[r2SCAN+U] cubic manganese dioxide (Fd-3m), metal: Li, role: cathode, start: crystal: specific capacity for lithium down to 1.5 V = 308 mAh/g, ΔV/V0 after Li uptake to a lower cutoff of 1.5 V = 13 %